| compound | space group | case | functional | remark | result |
|---|---|---|---|---|---|
| rhombohedral Sn2GeSi3N8 | R3m | Zr dopant on a Sn site (6-fold site), 1 in every 4 substituted | DFT (LDA) | - | calculated maximum gap around the Fermi energy 1.386 eV; calculated occupied-unoccupied gap 1.386 eV |
| orthorhombic SnPd2Sr5 | Fmmm | neutral native Sn interstitial, 32-atom simulation cell, with respect to the elemental phases | r²SCAN+D3(BJ)-ATM | doubtful: a label or description may not fit the structure that was computed | formation enthalpy -0.49 eV |